Simulation summary

| Formula | Space group | System | Theory | Remark | m_e* [m_0] | experiment |
|---|---|---|---|---|---|---|
| Zn2SiO4 | I-42d | - | DFT (PBE) | - | 0.32 | - |
| Ga1 In2 N5 Sc2 | Cm, monoclinic | +1.5% shear strain between [100] and [010] | DFT (PBEsol) | - | 0.20 | - |
| Ge1 Li2 Pb1 S4 | I-4, tetragonal | -3% biaxial strain in the (001) plane | PBE+D3(BJ) | - | 0.83 | - |
| LaLuAl2O6 | I-42m | +3% biaxial strain in the (001) plane, other dimensions held | DFT (PBEsol) | - | 0.79 | - |
| Ge1 Si10 Sn1 | Cm, monoclinic | +1.2% biaxial strain in the (001) plane | DFT (PBEsol) | doubtful: the gap is so narrow that the bands may be inverted | 0.28 | - |
| Ge1 In1 O7 Sc1 Si1 | P1, triclinic | -2.4% biaxial strain in the (001) plane | DFT (PBEsol) | - | 0.44 | - |
| Ca2 O6 Pb1 Ti1 | Fm-3m, cubic | - | LAK | - | 0.37 | - |
| cubic rubidium fluosilicate | Fm-3m, cubic | +0.5% uniaxial strain along [001] | DFT (PBE) | - | 0.55 | - |
| Na2CoSnO4 | C2/m | +2% biaxial strain in the (001) plane | DFT (r2SCAN) | - | 0.45 | - |
| Ag1 Lu1 S2 | I41/amd, tetragonal | -1.6% biaxial strain in the (100) plane | DFT (r2SCAN) | - | 0.29 | - |
| Al2 In1 O6 Sc1 | I-42m, tetragonal | on the lattice of YScAl2O6 | DFT (PBEsol) | - | 0.50 | - |
| Al2 As7 B3 Ga2 | I-4m2, tetragonal | at 5 GPa | DFT (PBEsol) | doubtful | 0.58 | - |
| C5 Ge1 Si4 | R3m, rhombohedral | -1.5% biaxial strain in the (0001) plane | DFT-LDA | - | 0.32 | - |
| W2Mo2Se7Te | P3m1 | - | rev-vdW-DF2 | doubtful | 0.62 | - |
| S1 Se3 W2 | Cm, monoclinic | -3% biaxial strain in the (100) plane | GFN1-xTB (tight binding) | doubtful | 0.51 | - |
| 4H-carborundum | - | -3.6% biaxial strain in the (0001) plane, other dimensions held | DFT (PBEsol) | - | 0.34 | unstrained SiC (4H, P63mc): electron mass = 0.36 m_e (300 K) |
| rutile GeO2 | P42/mnm | - | DFT (r2SCAN) | - | 0.26 | - |
| WMoS4 | - | sheet, -1% uniaxial strain in its plane, at right angles to a shortest lattice vector | DFT (r2SCAN) | - | 0.39 | - |
| In3 O6 Sc1 | Cm, monoclinic | - | DFT (PBE) | - | 0.26 | - |
| cubic strontium zirconium oxide | - | - | DFT (PBEsol) | - | 0.49 | - |
| Ge3 N8 Si3 | Pm, monoclinic | - | DFT (PBEsol) | - | 0.38 | - |
| Al4 As2 P1 Sb1 | R3m, rhombohedral | - | DFT (PBEsol) | - | 0.32 | - |
| Sr2HfTiO6 | Pmm2 | +3% biaxial strain in the (001) plane, other dimensions held | DFT (PBE) | - | 1.59 | - |
| In2 Se1 Te1 | - | sheet | GLLB-SC | - | 0.20 | - |